r2SCAN run on Sc4SbS2 in Cmcm finished: density = 4.25 g/cc, formation energy ΔEcp relative to the most competing phases = 16 meV per atom, E_coh = 5.09 eV atom⁻¹, electronic density of states at the Fermi level N(EF) = 0.37 per eV per atom